crystalline InGaZnO₄ (R3m) containing 7.7×10²⁰ cm⁻³ of substitutional Sn on 6.25% of the In positions (ordered uncharged dopants in a crystal with separate gallium and zinc layers, r2SCAN-optimized lattice of the undoped material, spin-orbit effects ignored) was studied in LAK on r²SCAN geometries (remark: the same calculation in HSE06 missed its lab check), where its rise of the absorption edge (undoped host with as many electrons in rigid bands) equals 0.979 eV, its optical effective mass (undoped host with as many electrons in rigid bands) equals 0.394 m_e and its unscreened plasma energy (undoped host with as many electrons in rigid bands) equals 1.64 eV.